DFT results

an isolated pair of neutral Cr and Cu atoms, lowest electronic state found, relative to the separate atoms
functional: scalar-relativistic LDA
remark: not checked against measurements
pair interaction energy at an interatomic distance of 2 Å: -1.795 eV
pair interaction energy at an interatomic distance of 2.2 Å: -2.159 eV

a-In–Ga–Zn–O with cation ratio In:Ga:Zn = 2:1:1, O atom (bonded to 2 In and 2 Zn; 2.68 Å from the defect) at an O vacancy holding one H (charge +1; as H on metal; the missing O was bonded to 1 In, 1 Ga and 2 Zn; nearest metals In at 1.9 Å, Zn at 2.0 Å, Zn at 2.1 Å, Ga at 2.2 Å and Ga at 3.6 Å)
functional: HSE06 on r²SCAN geometries
remark: such values missed their lab check; a learned potential made the glass
¹⁷O quadrupole coupling C_Q (eQV_zz/h): -2.44 MHz

baddeleyite-type HfO₂, silicon replacing hafnium
functional: r²SCAN with HSE06 band edges
ZPL energy for hole capture by the -1 charge state: 4.47 eV
relaxation energy for hole capture in charge state -1: 2.02 eV
avg. phonon energy (h⁺ capture at q = -1): 43 meV
lower bound to the Huang-Rhys S factor for hole capture at a centre in charge state -1: 47.6
classical nonradiative hole-trapping barrier (defect charge -1 before capture): 0.74 eV
photoluminescence linewidth at room temperature for recombination of a valence-band hole with the defect in charge state -1: 0.84 eV

aqueous substitution reaction between CH₃COOH and Mo(O)₂(OH)(OMo(O)₂(OH)) yielding Mo(O)₂(OH)(OC(O)(CH₃)) and Mo(O)₂(OH)₂, undissociated solutes at 1 mol L⁻¹ in pure water, no explicit solvent molecules
functional: ωB97M-V/C-PCM//B3LYP-D4
remark: checked against only a few measurements
Gibbs free energy change for the reaction at 25 °C: 27.7 kJ/mol

α-quartz GeO2 in P3121, Ta on Ge's site
functional: r2SCAN
closest tantalum–oxygen distance, charge state +1: 1.86 Å
Ta displacement from the ideal lattice site, charge state +1: 0.06 Å
closest tantalum–oxygen distance, charge state -1: 1.89 Å
Ta displacement from the ideal lattice site, charge state -1: 0.40 Å

free-standing (110) slab of polar orthorhombic (Pca21) Hf₀.₅Zr₀.₅O₂ with 8 cation layers, c as the polar axis, Hf and Zr alternating plane by plane, 1 O removed from each face of the 37 Å² slab cell with 2 F added for each one
functional: LDA on r²SCAN+rVV10 geometries
remark: not checked against measurements
surface energy γ (mean of both faces, relative to the crystal and free HF and H2O at 0 K): 0.46 J m-2
energy with respect to the bulk monoclinic (P21/c) phase and isolated HF and H₂O molecules at 0 K: 175.4 meV per cation
energy of the parent bulk crystal relative to the bulk monoclinic (P21/c) phase: 43.9 meV per cation
oxygen-to-fluorine substitution energy of the bare film per O replaced by 2 F (reactant HF, byproduct H₂O, negative if favorable): -3.047 eV
vacuum-level difference ΔE_vac between the two sides (absolute value): 0.00 eV

the gas-phase dissociative electron attachment e⁻ + BBrI → BI⁻ + Br
functional: ωB97M-V//ωB97X-D3(BJ)
remark: not checked against measurements
0 K thermochemical threshold energy: 2.26 eV

amorphous MoO3 with 4.1 OH per nm² (a model of molybdenum's native oxide), reaction Hf(NMe2)4 → Hf(NMe2)3* + NMe2* (Hf(NMe2)4 = tetrakis(dimethylamido)hafnium), 1.46 nm² cell, gas at 10 Pa
functional: transition-state theory on rev-vdW-DF2//r²SCAN+rVV10
remark: this method missed its lab check on sticking probabilities; a structure isn't fully relaxed; an electron probably moves on adsorption; crowded by its periodic images; from a constrained structure, not a true saddle; its electronic state is in doubt; one patch of a glass that a learned potential made; with estimated vibrations
log10(r_net / s⁻¹) per site at 150 °C, competing reactions neglected: 3.6
log10(r_net / s⁻¹) per site at 250 °C, competing reactions neglected: 4.1
log10(r_net / s⁻¹) per site at 350 °C, competing reactions neglected: 3.7
log10(r_net / s⁻¹) per site at 450 °C, competing reactions neglected: 2.2

gas-phase DEA channel Zn(CF₃)₂ + e⁻ → Zn(CF₃)⁻ + CF₃
functional: PBE0-D3(BJ)//ωB97X-D3(BJ)
remark: not checked against measurements
0 K thermochemical threshold energy: 1.21 eV

TiCl₄(ads) + AlH₂(ads) → AlH₂Cl(ads) + TiCl₃(ads) on Al-terminated γ-TiAl(110)
functional: harmonic transition-state theory on r²SCAN+rVV10//rev-vdW-DF2
remark: the same calculation in rev-vdW-DF2 missed its lab check on barriers; a bond is so stretched that an adsorbate may be little more than its pieces; the energy of spin polarization is rev-vdW-DF2's; the slab's lower magnetic state isn't used
log10 of the reverse rate coefficient in s⁻¹ per surface site at 300 °C, for unit coverages of the reacting species: 8.9

low-density amorphous InGaZnO₄ (5.24 g/cm³), O atom (neighbours Zn at 1.87 Å (which has 3 O), Zn at 1.98 Å (4 O), Zn at 2.08 Å (4 O), In at 2.20 Å (3 O); 2.55 Å from the defect) at an O vacancy (charge 0; the missing O was bonded to 3 In and 1 Zn; nearest metals In at 1.5 Å, In at 2.0 Å, Zn at 2.8 Å, In at 2.8 Å and In at 3.3 Å)
functional: r²SCAN with a full core hole
remark: such values missed their lab check; a learned potential made the glass
O K-edge onset energy relative to that of the same atom in the defect-free cell: 0.14 eV
shift in the center of gravity of the O K-edge absorption relative to the same atom without the defect: -0.04 eV

Si(100)-(2×1):H,NH₂ with one of each on every dimer and all NH₂ along the same edge of the row
functional: r²SCAN on r²SCAN+rVV10 geometries
out-of-plane electronic dielectric constant at the center of a thin slab: 11.4

In-for-Ga substitution in a freestanding monolayer of GaS
functional: r²SCAN+rVV10
remark: not checked against measurements
neutral-defect formation energy with μ_In and μ_Ga from solid In and solid Ga: 0.31 eV

a-In–Ga–Zn–O with cation ratio In:Ga:Zn = 3:1:2, O atom (of those within 4 Å) whose 1s level changes most at an O vacancy (charge 0)
functional: LAK with a full core hole on r²SCAN geometries
remark: such values missed their lab check; a learned potential made the glass; some sites may ionize in a larger cell; some sites include a lasting rearrangement of the glass
arithmetic mean of the oxygen K-edge onsets of 14 sites (defined at 0.25 Mb, 1 eV spectral broadening, energy axis calibrated with the measured ZnO peak): 531.63 eV
O K-edge XAS leading-edge position at a cross section of 0.25 Mb, minimum over 14 absorbing sites, with 1 eV broadening and energies calibrated to the measured ZnO peak: 530.88 eV
photon energy at which the O K-edge absorption cross-section rises to 0.25 Mb (highest of 14 sites, 1 eV broadening, calibrated on the experimental ZnO peak): 532.52 eV
spread (1 s.d.) of the X-ray absorption onset at the oxygen K edge among 14 sites: 0.41 eV
14-site mean of the normalised first moment M1/M0 of the O K-edge XAS (528–548 eV integration window, 1 eV broadening, calibrated against the measured ZnO peak): 538.47 eV
spectral centre of mass of the O K-edge absorption (528 to 548 eV, 1 eV smearing, calibrated using the measured peak of ZnO, minimum among 14 sites): 538.12 eV

gas-phase reaction In(vinyl)3 → InH(vinyl)2 + C2H2
functional: transition-state theory on PBE0-D3(BJ)
remark: not checked against measurements
base-10 logarithm of the high-pressure limiting rate constant (in s⁻¹) at 200 °C: -10.7
base-10 logarithm of the high-pressure limiting rate constant (in s⁻¹) at 300 °C: -6.3
base-10 logarithm of the high-pressure limiting rate constant (in s⁻¹) at 400 °C: -3.1

transition state in the aqueous cleavage of the Ge-S bond of GeH2(OH)-SGeH3 (a cluster model of GeS2) by H3PO4, 3 further explicit waters, etchant at 1 mol/L, direct path with no adduct; at this point: Ge-O forms, Ge-S breaks and 2 H transfers
functional: ωB97M-V/SMD//B3LYP-D4
bond order (Wiberg) of the Ge–S linkage to the departing fragment: 0.34
IAO partial charge of the central Ge: 1.07 e
IAO charge q(S) of the leaving atom: -0.53 e
Wiberg bond order of the Ge–O bond being formed: 0.50

SiHN(C(CH₃)(NCH₃))(CH₃)* → Me-amd* + SiH* on the Cu(111) surface, Me-amd: N,N'-dimethylacetamidinate
functional: rev-vdW-DF2
N-Si bond length in the transition state (breaking bond): 2.84 Å
absolute value of the transition-state imaginary frequency, frozen slab: 46 cm^-1
Bader charge on the adsorbate in the transition state (net): -0.15 e
ZPE difference between transition state and initial state: -0.04 eV

gaseous RuH(SiHCl2)(CH3)Cp(CO)
functional: ωB97X-D3(BJ)
dipole moment: 4.60 D

single gas-phase pair of neutral Y and Os atoms, lowest electronic state identified
functional: scalar-relativistic r²SCAN
energy difference ΔE between the second-lowest and lowest electronic configurations found at a separation of 1.8 Å: 0.60 eV
energy difference ΔE between the second-lowest and lowest electronic configurations found at a separation of 2 Å: 0.68 eV

Rh in Fm3̄m, exchange of a solute Sn atom with a neighboring Rh vacancy, d = 2.69 Å, Δ(x, y, z) = (0, 0.5, 0.5) in fractional coordinates
functional: PBEsol
remark: not checked against measurements
migration barrier: 0.81 eV

polar orthorhombic (Pca21) Hf0.5Zr0.5O2 with Se on 3.12% of the anion sites, fully relaxed Hf₁₆Zr₁₆O₆₂Se₂ supercell, one special quasi-random structure
functional: LDA
remark: not checked against measurements
polycrystalline bulk modulus in the Hill approximation: 216 GPa
Hill shear modulus, GH: 93 GPa

Ir_6/GaN(101̄0) (clean surface), lowest-lying isomer found, unreacted with the support
functional: r²SCAN+rVV10
remark: this method missed its lab check; a larger cell may hold a lower, longer shape; rests on an intact structure that is metastable against reacting with the surface; the flat form isn't level
per-atom dissociation energy of the supported cluster into isolated adatoms: 1.82 eV
dissociation energy for loss of one atom as an isolated adatom: 2.89 eV
ΔE per atom relative to bulk metal: 1.98 eV
average binding energy per atom of the supported cluster, free-atom reference (positive = bound): 5.60 eV
fragmentation energy, N → 4 + 2 atoms, both fragments adsorbed: 2.94 eV
fragmentation energy, N → 3 + 3 atoms, both fragments adsorbed: 2.66 eV

gas-phase reaction BCl(NMe2)2 → BCl(NMe2) + NMe2
functional: PBE0-D3(BJ)
remark: not checked against measurements
bond-breaking enthalpy at 298 K: 445.9 kJ/mol
ΔS_rxn at 298 K and 1 bar: 201 J/(mol K)

gas-phase protolysis SiH3N(CH3)2 + N2H4 → SiH2(N(CH3)2)(NHNH2) + H2
functional: ωB97X-D3(BJ)
entropy of activation at 298 K with respect to the free reactants (singlet channel, 1 bar standard state): -171.8 J/(mol K)
change in zero-point energy on going from the free reactants to the singlet transition state: -4.7 kJ/mol